a 5-atom Mo cluster on the bare, p(2×2)-reconstructed Si(100) surface with buckled dimers (lowest form found, unreacted with the surface) was studied in rev-vdW-DF2 (remark: the same calculation in r2SCAN+rVV10 missed its lab check; an atom lies within the surface; the intact adatom is only metastable; rests on an intact structure that is metastable against reacting with the surface; a cluster reacted with the surface in this method; the flat form isn't level), where its energy per atom to break the cluster up completely into isolated adatoms on the surface equals 0.49 eV.